DFT results

LAK on r²SCAN geometries run on Si3Ge (P-4m2) doped with oxygen to 7.5×10²⁰ cm⁻³ (6.25% of the germanium sites), ordered alloy, periodic array of neutral dopants, at the undoped r2SCAN lattice, site symmetry mm2, no spin-orbit coupling (remark: not checked against measurements; other states lie between the host-like edges) finished: calculated lowest unoccupied minus highest occupied band energy in the doped supercell over the k-point set = 0.487 eV
HSE06 on r²SCAN geometries run on In2O3:S (Ia-3, [S] = 9.5×10²⁰ cm⁻³, 2.08% of O sites), periodic array of neutral dopants, at the undoped r2SCAN lattice, no spin-orbit coupling (remark: not checked against measurements; other states lie between the host-like edges) finished: calculated lowest unoccupied minus highest occupied band energy in the doped supercell over the k-point set = 2.131 eV
HSE06 on r²SCAN geometries run on MgZnO2 (Pmc21) with Mo on 6.25% of the Zn sites (1.3×10²¹ cm⁻³), ordered alloy, periodic array of neutral dopants, at the undoped r2SCAN lattice, site symmetry 1, no spin-orbit coupling (remark: not checked against measurements; another form is close in energy, and other methods may prefer it) finished: calculated lowest unoccupied minus highest occupied band energy in the doped supercell over the k-point set = 0.532 eV
HSE06 on r²SCAN geometries run on crystalline InGaZnO4 (R3m) at a substitutional Sb doping level of 1.4×10²¹/cm³ (Ga-site fraction 11.1%), crystal with Ga and Zn in separate layers, periodic array of neutral dopants, at the undoped r2SCAN lattice, site symmetry m, no spin-orbit coupling (remark: not checked against measurements; another form is close in energy, and other methods may prefer it) finished: calculated lowest unoccupied minus highest occupied band energy in the doped supercell over the k-point set = 1.478 eV
LAK on r²SCAN geometries run on 4H-SiC (P63mc) with N on 0.781% of the Si sites (3.8×10²⁰ cm⁻³), periodic array of neutral dopants, site beside 4 C (quasi-cubic), at the undoped r2SCAN lattice, site symmetry m, no spin-orbit coupling (remark: not checked against measurements; another form is close in energy, and other methods may prefer it; other states lie between the host-like edges) finished: calculated lowest unoccupied minus highest occupied band energy in the doped supercell over the k-point set = 1.035 eV
DFT-r2SCAN run on C2/m β-Ga2O3 with 4.17% As-for-Ga substitution (1.6×10²¹ dopants per cm³), periodic array of neutral dopants, site beside 6 O, at the undoped r2SCAN lattice, site symmetry m, no spin-orbit coupling (remark: not checked against measurements; another form is close in energy, and other methods may prefer it) finished: calculated lowest unoccupied minus highest occupied band energy in the doped supercell over the k-point set = 1.607 eV